Calculated properties

α-cristobalite SiO2(101) surface with 4.9 single silanol groups per nm², band of the Hf-N stretch of NH bonded to C and Hf (one mode per cell) at the reacting site after the step O-HfCl3* + MeNH2 → O-HfCl2(NHMe)* + HCl (earlier: HfCl4 binds at O-H and loses Cl as HCl), 1.6 nm² cell
functional: DFT-PBEsol
remark: another conformer than in r2SCAN+rVV10; the product may have lower forms
mean bond distance of the stretching bonds: 2.058 Å

H-terminated Si(100)-(2×1) (one H per dimer atom), band of the antisymmetric Al-C stretch of CH3 bonded to Al (one mode per cell) at the reacting site after the step Si-H* + AlMe3 → Si-AlMe2* + CH4, 1.2 nm² cell
functional: DFT-PBEsol
remark: the product may have lower forms
mean bond distance of the stretching bonds: 1.955 Å

OH-terminated amorphous HfO2 (6.7 OH nm⁻²), band of the O-H stretch of hydrogen-bonded OH bonded to two Hf (one mode per cell) at the reacting site before the step O-H* + MoO2Cl2 → O-MoO2Cl* + HCl, 1.2 nm² cell
functional: rev-vdW-DF2
remark: one small patch, and a learned potential made the glass
mean bond distance of the stretching bonds: 0.993 Å

β-Si3N4(0001) (NH2: 6.0 nm⁻², NH: 6.0 nm⁻²), band of the N-H stretch of hydrogen-bonded NH2 bonded to Hf and Si (one mode per cell) at the reacting site before the step N-HfCl3* + N2H4 → N-HfCl2(NHNH2)* + HCl (earlier: HfCl4 binds at N-H and loses Cl as HCl), 1.5 nm² cell
functional: r2SCAN+rVV10
mean bond distance of the stretching bonds: 1.026 Å
Cartesian spring constant between the bonded atoms along the internuclear axis: 36.2 eV/Å²
d(H···Cl): 2.21 Å

OH-terminated amorphous InGaZnO4 (6.9 OH nm⁻²), band of the Ga-O stretch of OH bonded to Ga and Hf (mixed with the Hf-O stretch of OH bonded to Ga and Hf; one mode per cell) at the reacting site after the step O-HfCl3* + H2O → O-HfCl2(OH)* + HCl (earlier: HfCl4 binds at O-H and loses Cl as HCl), 1.2 nm² cell
functional: DFT-PBEsol
remark: one small patch, and a learned potential made the glass; other bonds also changed, which the equation doesn't show; the product may have lower forms
mean bond distance of the stretching bonds: 1.970 Å

bare Al(111), band of the symmetric C-H stretch of CH3 bonded to Al (one mode per cell) at the reacting site after the step SiMe3* → SiMe2* + Me* (earlier: SiMe3(NMe2) dissociates at its bond to NMe2), 1.1 nm² cell
functional: r2SCAN+rVV10
remark: the product may have lower forms
mean bond distance of the stretching bonds: 1.097 Å
Cartesian spring constant between the bonded atoms along the internuclear axis: 29.5 eV/Å²

Ru(0001)-(2×2)-O (hcp hollow, 1/4 ML), band of the Ru-C stretch of CH bonded to two C and Ru (mixed with the antisymmetric Ru-C stretch of C bonded to two C and three Ru; one mode per cell) at the reacting site after the step RuCp2 → C10H9Ru* + H* (RuCp2 dissociates at a C-H bond of a ring), 1.0 nm² cell
functional: r2SCAN+rVV10
remark: the product may have lower forms
mean bond distance of the stretching bonds: 2.186 Å
Cartesian spring constant between the bonded atoms along the internuclear axis: 6.2 eV/Å²
weight of the assigned motion in the band: 26 %